Calculated properties

With r²SCAN, we obtain for VWNi6 (Pmm2) a density ρ of 10.84 g/cm3, a formation energy ΔE_cp relative to the most competing phases of 1 meV/atom, an energy of cohesion of 5.21 eV/atom and a N(E_F) of 0.66 per eV per atom.

With vdW-DF-cx, we obtain for La4As2Br3 (P-3m1) a total magnetic moment per atom of 0.00 μ_B/atom.

With phonons alone in r²SCAN, at 300 K, we obtain for MoAlGe (P3_212) an electron mean free path λ at 300 K (r2SCAN, with any SOC correction) of 3.3 nm and a ρ_ph(300 K) of 65.53 micro-ohm cm.

Calculations on Ba2SrCoV2F14 (C2/c) with r²SCAN+U yield a maximum atomic magnetic moment μ_max of 2.62 μ_B, a magnetisation μ_0M of 0.00 T and a magnetic energy difference ΔE = E_other − E_FM (lowest-energy other order) of -4 meV per magnetic atom.